First-principles data

formula & space group & system & theory & remark & result & measured \\
\hline
Ag$_3$Ir$_2$LiO$_6$ & No. 12 & -1% uniaxial strain along [010] & GGA-PBE & - & DOS near E$_F$ (about ±0.4 eV) 0.482 states/eV per atom; DOS spin polarization near E$_F$ -41.09 %; maximum local spin moment 0.618 μB; strain-induced change in total energy 0.404 meV atom⁻¹; uniaxial tensile stress (negative in compression) -0.838 GPa & - \\
C14 Al$_2$Hf & No. 194 & -1.6% biaxial strain in the (0001) plane & GGA-PBE & - & DOS near E$_F$ (about ±0.4 eV) 0.338 states/eV per atom; strain-induced change in total energy 8.207 meV atom⁻¹; mean in-plane normal stress in the tension-positive convention -4.744 GPa & - \\
W2MoSe9 & P-3m1 & - & AM05 & - & DOS near E$_F$ (about ±0.4 eV) 0.767 states/eV per atom & - \\
CrGa$_4$ & No. 12 & -2% biaxial strain in the (001) plane & DFT-LDA & - & DOS near E$_F$ (about ±0.4 eV) 0.490 states/eV per atom; maximum local spin moment 2.753 μB & - \\
Mn$_3$O$_8$Ru & No. 6 & - & GGA-PBEsol & not the ground state; doubtful & DOS near E$_F$ (about ±0.4 eV) 0.260 states/eV per atom; DOS spin polarization near E$_F$ 33.91 %; maximum local spin moment 2.458 μB & - \\
AlGe$_2$SbTe$_5$ & No. 156 & P3m1 order with 40% unlike pairs & rev-vdW-DF2 & - & DOS near E$_F$ (about ±0.4 eV) 0.194 states/eV per atom; E$_{rel}$ (reference: P3m1 ordering, 20% unlike pairs) 10.05 meV atom⁻¹ & - \\
CuSSe & No. 29 & +1% biaxial strain in the (001) plane & WC & - & DOS near E$_F$ (about ±0.4 eV) 0.571 states/eV per atom; strain-induced change in total energy 1.627 meV atom⁻¹; mean in-plane normal stress in the tension-positive convention 1.464 GPa & - \\
perovskite O$_3$SrV & - & no spin & RPBE & - & DOS near E$_F$ (about ±0.4 eV) 0.344 states/eV per atom & - \\
LiO$_8$Ti$_4$Tl & No. 216 & - & GGA-PBE & - & DOS near E$_F$ (about ±0.4 eV) 0.395 states/eV per atom; DOS spin polarization near E$_F$ 15.50 %; maximum local spin moment 0.193 μB & - \\
Al$_2$AsB$_3$N$_6$ & No. 38 & - & PBE+D3(BJ) & - & DOS near E$_F$ (about ±0.4 eV) 0.282 states/eV per atom & - \\
FeB-type hafnium monosilicide & No. 62 & - & PBE+SOC & - & DOS near E$_F$ (about ±0.4 eV) 0.264 states/eV per atom & - \\
Co$_3$NiSi$_8$ & No. 166 & - & GGA-PBE & - & DOS near E$_F$ (about ±0.4 eV) 0.277 states/eV per atom & - \\
HfReS2Se2 & P3m1 & on the lattice of MoReS2Se2 & GGA-PBE & - & DOS near E$_F$ (about ±0.4 eV) 0.737 states/eV per atom & - \\
CoHf$_2$Mn & No. 123 & P4/mmm order with 67% unlike pairs & GGA-PBEsol & - & DOS near E$_F$ (about ±0.4 eV) 0.811 states/eV per atom; E$_{rel}$ (reference: P4/mmm ordering, 33% unlike pairs) 23.08 meV atom⁻¹ & - \\
FeMnNiPt & No. 47 & - & DFT-LDA & - & DOS near E$_F$ (about ±0.4 eV) 1.122 states/eV per atom; maximum local spin moment 2.693 μB & - \\
Mn$_2$Ti Laves phase & - & on the lattice of HfMn2 & GGA-PBE & - & DOS near E$_F$ (about ±0.4 eV) 1.368 states/eV per atom & - \\
magnetite (triiron tetraoxide) & - & -1% uniaxial strain along [001] & DFT-LDA & - & DOS near E$_F$ (about ±0.4 eV) 0.534 states/eV per atom; DOS spin polarization near E$_F$ -59.25 %; maximum local spin moment 3.406 μB & unstrained Fe3O4 (Fd-3m): ordered moment = 3.6 μB (single crystal, for Fe, 298 K, B (octahedral) site, possibly 1.2% Ti, room temperature uncertain) \\
Al$_3$CoNi$_2$ & No. 123 & +2% biaxial strain in the (001) plane & r²SCAN & - & DOS near E$_F$ (about ±0.4 eV) 0.398 states/eV per atom; DOS spin polarization near E$_F$ 3.57 %; maximum local spin moment 0.770 μB & - \\
CGe$_7$Si$_8$ & No. 38 & -1% uniaxial strain along [100] & GGA-PBEsol & - & DOS near E$_F$ (about ±0.4 eV) 0.077 states/eV per atom; strain-induced change in total energy 0.843 meV atom⁻¹; uniaxial tensile stress (negative in compression) -1.365 GPa & - \\
Au$_5$In$_3$O$_4$ & No. 12 & - & GGA-PBEsol & - & DOS near E$_F$ (about ±0.4 eV) 0.180 states/eV per atom & - \\
C$_3$PbSi$_3$Sn & No. 156 & +3% uniaxial strain along [11-20], other dimensions held & rev-vdW-DF2 & doubtful: the cells may differ in a second way, such as a distortion that only some of them made, so their differences needn't come from the stated change & DOS near E$_F$ (about ±0.4 eV) 0.213 states/eV per atom; strain-induced change in total energy 9.100 meV atom⁻¹ & - \\
GeSi$_7$Ti$_8$ & No. 10 & -1.2% uniaxial strain along [100] & GGA-PBE & - & DOS near E$_F$ (about ±0.4 eV) 0.603 states/eV per atom; uniaxial tensile stress (negative in compression) -0.870 GPa & - \\
AlO$_3$V & No. 161 & no spin & GGA-PBE & - & DOS near E$_F$ (about ±0.4 eV) 0.992 states/eV per atom; energy relative to the ferromagnetically initialized configuration 614.4 meV per V atom & - \\
AuIn$_3$Ni$_2$ & No. 66 & at 2.5 GPa & GGA-PBE & - & DOS near E$_F$ (about ±0.4 eV) 0.470 states/eV per atom & - \\